formula	space group	case	theory	result
tetragonal Bi5 Hg2 Li3 Na2	I4mm, no. 107	-	r2SCAN+rVV10, for the best-conducting or the mean polarisation	lowest plasmon resonance energy (max-conductivity or avg. polarization) 11.57 eV
orthorhombic Ac2 Cu1 Rb1 Se3 Te1	Cmcm, no. 63	element: Cu	PBEsol, harmonic	lowest zone-centre optic phonon wavenumber calculated with PBEsol (negative when imaginary) 25 cm-1; PBEsol maximum zone-center phonon frequency without the nonanalytic term 203 cm-1; PBEsol-calculated frequency of the lowest-lying cell-doubling phonon (negative for an unstable mode) 16 cm-1; most negative phonon frequency (PBEsol, 0 if no imaginary modes) 0 cm-1; upper edge of the PBEsol phonon spectrum 208 cm-1; mean vibrational frequency calculated with the PBEsol functional 98 cm-1
tetragonal yttrium diselenide (YSe2)	P4/nmm, no. 129	-	r2SCAN+rVV10, from the optical spectrum	Drude plasma frequency 5.46 eV
Ce2N2Te	I4/mmm	-	HSE06	calculated band gap 1.46 eV
monoclinic H2 Na2 O1	P21/m, no. 11	-	r2SCAN+rVV10	formation enthalpy -0.98 eV atom⁻¹
rhombohedral Ba1 K2 Na2 P2	R-3m, no. 166	-	an independent-particle absorption spectrum (r2SCAN+rVV10, shifted to HSE06's gap)	maximum theoretical power conversion efficiency (PCE) of a solar absorber layer 50 nm thick 16.5 %; double refraction for 589 nm light 0.117; index of refraction at 589 nm 3.33; calculated offset of the absorption edge above Eg 0.13 eV
tetragonal Al1 Ga1	I4/mmm, no. 139	-	r2SCAN	300 K resistivity of 8-nm-wide square nanowires calculated with the r²SCAN functional 10.7 μΩ·cm
tetragonal Ni2 P2 Sc1	I4/mmm, no. 139	-	derived from r2SCAN and from harmonic phonons (PBEsol)	harmonic volumetric specific heat at 298 K calculated with PBEsol 2.81 MJ/(m³·K)